DFT results

Within r2SCAN+rVV10, SrPr2Se4 (I-42d) is found to have a density of states effective mass for electrons of 0.56 m_0, an effective density of states in the conduction band at 300 K of 1.1e+19 cm^-3, an energy separation to the next conduction band of 0.09 eV, a mh of 0.90 m_0, a valence-band density-of-states effective mass of 4.5 m_0 and an effective density of states for holes at T = 300 K of 2.4e+20 cm^-3.
Within r²SCAN, NaMgF3 (#63) is found to have a density of states effective mass for electrons of 0.55 m_0, an effective density of states in the conduction band at 300 K of 1e+19 cm^-3, an energy separation to the next conduction band of 2.95 eV, a mh of 5.1 m_0, a valence-band density-of-states effective mass of 7.2 m_0 and an effective density of states for holes at T = 300 K of 4.8e+20 cm^-3.
C14H11ClN2OS (#2) was studied in r2SCAN+rVV10, where its density of states effective mass for electrons equals 9.2 m_0, its effective density of states in the conduction band at 300 K equals 7e+20 cm^-3, its energy separation to the next conduction band equals 0.02 eV, its mh equals 9.2 m_0, its valence-band density-of-states effective mass equals 6.7 m_0 and its effective density of states for holes at T = 300 K equals 4.4e+20 cm^-3.
Within r2SCAN+rVV10, MnSbSe2Br (Pnma) is found to have a density of states effective mass for electrons of 0.67 m_0, an effective density of states in the conduction band at 300 K of 1.4e+19 cm^-3, a spacing of the two lowest conduction bands in the spin channel of the CBM of 0.00 eV, a mh of 1.5 m_0, a valence-band density-of-states effective mass of 1.7 m_0 and an effective density of states for holes at T = 300 K of 5.5e+19 cm^-3.
Within r²SCAN, Li2CrVS4 (#12) is found to have a density of states effective mass for electrons of 4.9 m_0, an effective density of states in the conduction band at 300 K of 2.7e+20 cm^-3, a spacing of the two lowest conduction bands in the spin channel of the CBM of 0.29 eV, a mh of 2.4 m_0, a valence-band density-of-states effective mass of 5.1 m_0 and an effective density of states for holes at T = 300 K of 2.9e+20 cm^-3.
Within r2SCAN+rVV10, Na2HoPuTe4 (P2/m) is found to have a density of states effective mass for electrons of 12 m_0, an effective density of states in the conduction band at 300 K of 1e+21 cm^-3, a spacing of the two lowest conduction bands in the spin channel of the CBM of 0.01 eV, a mh of 0.57 m_0, a valence-band density-of-states effective mass of 0.71 m_0 and an effective density of states for holes at T = 300 K of 1.5e+19 cm^-3.
Ba2AmSnO6 (#225) was studied in r²SCAN, where its density of states effective mass for electrons equals 2.3 m_0, its effective density of states in the conduction band at 300 K equals 8.9e+19 cm^-3, its spacing of the two lowest conduction bands in the spin channel of the CBM equals 0.31 eV, its exchange splitting between the conduction band minima of the two spin channels equals 1.94 eV, its mh equals 2.4 m_0 and its valence-band density-of-states effective mass equals 1.8 m_0.
C26H24N2O4 (P-1) was studied in r2SCAN+rVV10, where its density of states effective mass for electrons equals 3.8 m_0, its effective density of states in the conduction band at 300 K equals 1.9e+20 cm^-3, its energy separation to the next conduction band equals 0.03 eV, its mh equals 4.5 m_0, its valence-band density-of-states effective mass equals 4.7 m_0 and its effective density of states for holes at T = 300 K equals 2.5e+20 cm^-3.
CoP4O12 (#2) was studied in r2SCAN+U, where its density of states effective mass for electrons equals 8.8 m_0, its effective density of states in the conduction band at 300 K equals 6.5e+20 cm^-3, its spacing of the two lowest conduction bands in the spin channel of the CBM equals 0.02 eV, its exchange splitting between the conduction band minima of the two spin channels equals 0.18 eV, its mh equals 11 m_0 and its valence-band density-of-states effective mass equals 11 m_0.
Within r2SCAN+rVV10, K2TiSb2S6 (#12) is found to have a density of states effective mass for electrons of 7.4 m_0, an effective density of states in the conduction band at 300 K of 5.1e+20 cm^-3, an energy separation to the next conduction band of 0.03 eV, a mh of 0.27 m_0, a valence-band density-of-states effective mass of 1.1 m_0 and an effective density of states for holes at T = 300 K of 2.8e+19 cm^-3.
NaYMgCl6 (#163) was studied in r2SCAN+rVV10, where its density of states effective mass for electrons equals 7.8 m_0, its effective density of states in the conduction band at 300 K equals 5.4e+20 cm^-3, its energy separation to the next conduction band equals 0.00 eV, its mh equals 2.9 m_0, its valence-band density-of-states effective mass equals 6.2 m_0 and its effective density of states for holes at T = 300 K equals 3.9e+20 cm^-3.
Within r²SCAN, RbUSbO6 (#74) is found to have a density of states effective mass for electrons of 21 m_0, an effective density of states in the conduction band at 300 K of 2.4e+21 cm^-3, an energy separation to the next conduction band of 0.00 eV, a mh of 1.5 m_0, a valence-band density-of-states effective mass of 1.4 m_0 and an effective density of states for holes at T = 300 K of 4.3e+19 cm^-3.
Within r2SCAN+rVV10, LiPdH2F8 (#2) is found to have a density of states effective mass for electrons of 6.3 m_0, an effective density of states in the conduction band at 300 K of 4e+20 cm^-3, a spacing of the two lowest conduction bands in the spin channel of the CBM of 2.38 eV, an exchange splitting between the conduction band minima of the two spin channels of 2.23 eV, a mh of 8.2 m_0 and a valence-band density-of-states effective mass of 10 m_0.
murdochite-type Ni6MnO8 (Fm-3m) was studied in r2SCAN+U, where its density of states effective mass for electrons equals 1.5 m_0, its effective density of states in the conduction band at 300 K equals 4.7e+19 cm^-3, its spacing of the two lowest conduction bands in the spin channel of the CBM equals 0.63 eV, its exchange splitting between the conduction band minima of the two spin channels equals 0.91 eV, its mh equals 1.5 m_0 and its valence-band density-of-states effective mass equals 5.3 m_0.
C14H16F2O2 (#2) was studied in r2SCAN+rVV10, where its density of states effective mass for electrons equals 6.2 m_0, its effective density of states in the conduction band at 300 K equals 3.9e+20 cm^-3, its energy separation to the next conduction band equals 0.04 eV, its mh equals 7.1 m_0, its valence-band density-of-states effective mass equals 6.8 m_0 and its effective density of states for holes at T = 300 K equals 4.5e+20 cm^-3.
Within r2SCAN+rVV10, chalcopyrite LiInSe2 is found to have a density of states effective mass for electrons of 0.25 m_0, an effective density of states in the conduction band at 300 K of 3.1e+18 cm^-3, an energy separation to the next conduction band of 1.27 eV, a mh of 0.93 m_0, a valence-band density-of-states effective mass of 1.2 m_0 and an effective density of states for holes at T = 300 K of 3.4e+19 cm^-3.
Within r2SCAN+rVV10, Ca3SbTe (#64) is found to have a density of states effective mass for electrons of 1.1 m_0, an effective density of states in the conduction band at 300 K of 2.9e+19 cm^-3, an energy separation to the next conduction band of 0.00 eV, a mh of 0.87 m_0, a valence-band density-of-states effective mass of 0.83 m_0 and an effective density of states for holes at T = 300 K of 1.9e+19 cm^-3.
KYb(C2O4)2·4H2O (#15) was studied in r2SCAN+rVV10, where its density of states effective mass for electrons equals 22 m_0, its effective density of states in the conduction band at 300 K equals 2.6e+21 cm^-3, its spacing of the two lowest conduction bands in the spin channel of the CBM equals 2.74 eV, its mh equals 10 m_0, its valence-band density-of-states effective mass equals 8.8 m_0 and its effective density of states for holes at T = 300 K equals 6.6e+20 cm^-3.
Ba2LaInTe5 (#36) was studied in r2SCAN+rVV10, where its density of states effective mass for electrons equals 0.28 m_0, its effective density of states in the conduction band at 300 K equals 3.6e+18 cm^-3, its energy separation to the next conduction band equals 0.47 eV, its mh equals 0.88 m_0, its valence-band density-of-states effective mass equals 1.2 m_0 and its effective density of states for holes at T = 300 K equals 3.3e+19 cm^-3.
Within r²SCAN, NbO(PO4) (#33) is found to have a density of states effective mass for electrons of 3.8 m_0, an effective density of states in the conduction band at 300 K of 1.8e+20 cm^-3, an energy separation to the next conduction band of 0.00 eV, a mh of 3.0 m_0, a valence-band density-of-states effective mass of 6.4 m_0 and an effective density of states for holes at T = 300 K of 4.1e+20 cm^-3.
Within r²SCAN, langbeinite-type Tl2Mg2Mo3O12 is found to have a density of states effective mass for electrons of 16 m_0, an effective density of states in the conduction band at 300 K of 1.6e+21 cm^-3, an energy separation to the next conduction band of 0.00 eV, a mh of 13 m_0, a valence-band density-of-states effective mass of 14 m_0 and an effective density of states for holes at T = 300 K of 1.3e+21 cm^-3.
Within r²SCAN, BaSrCaWO6 (#2) is found to have a density of states effective mass for electrons of 1.7 m_0, an effective density of states in the conduction band at 300 K of 5.6e+19 cm^-3, an energy separation to the next conduction band of 0.03 eV, a mh of 7.6 m_0, a valence-band density-of-states effective mass of 16 m_0 and an effective density of states for holes at T = 300 K of 1.6e+21 cm^-3.
Within r²SCAN, Sr3Sn2S7 (#55) is found to have a density of states effective mass for electrons of 0.21 m_0, an effective density of states in the conduction band at 300 K of 2.4e+18 cm^-3, an energy separation to the next conduction band of 0.85 eV, a mh of 1.2 m_0, a valence-band density-of-states effective mass of 4.1 m_0 and an effective density of states for holes at T = 300 K of 2.1e+20 cm^-3.
Within r²SCAN, GdAgP4O12 (#14) is found to have a density of states effective mass for electrons of 47 m_0, an effective density of states in the conduction band at 300 K of 8.2e+21 cm^-3, a spacing of the two lowest conduction bands in the spin channel of the CBM of 0.00 eV, an exchange splitting between the conduction band minima of the two spin channels of 0.35 eV, a mh of 47 m_0 and a valence-band density-of-states effective mass of 19 m_0.